Calculated properties

Compound  Theory  Remark  dTS(Sc-C), breaking bond [angstrom]  Q_ads^TS (Bader, net) [e]  ΔZPE‡ (forward) [eV]
the reaction Sc(cyclo[CCHCHCHCH])Cp2* → ScCp2* + cyclo[CCHCHCHCH]* on Sc/Si-terminated ScSi(010) (axes c < a < b)  rev-vdW-DF2  the saddle has no imaginary mode on a rigid slab; the barrier may be too low, as DFT didn't follow the whole path  4.01  -1.54  0.00